First-principles data

When Sb2TeSe2 (space group P3m1) is calculated with rev-vdW-DF2, the magnetic moment is 0.0 μ_B/atom. We ran r2SCAN+rVV10 on Rb4Li2CdTe4 (space group Amm2) and found that its magnetic moment is 0.0 μ_B/atom. When AuGaTe2 (space group I-42d) is calculated with r2SCAN+rVV10, the magnetic moment is 0.0 μ_B/atom. When CaPtBi (space group F-43m) is calculated with GGA-PBEsol, the magnetic moment is 0.0 μ_B/atom. When ZrNbTe2I2 (space group Imm2) is calculated with r2SCAN+rVV10, the magnetic moment is 0.0 μ_B/atom. We ran r²SCAN on Li9Pb7 (space group P4/mmm) and found that its magnetic moment is 0.0 μ_B/atom. We ran r2SCAN+D4 on LuCl3 (space group P6_3/mmc) and found that its magnetic moment is 0.0 μ_B/atom. When ordered Mg0.5Zn0.5Pt (space group P4/mmm) is calculated with r²SCAN, the magnetic moment is 0.0 μ_B/atom.